Computed values

When CaLaZnNbN4 (space group I-4) is calculated with r2SCAN, the computed band-gap energy is 2.57 eV. We ran r2SCAN on BaMn3 (space group P6_3/mmc) and found that its computed band-gap energy is 0.00 eV.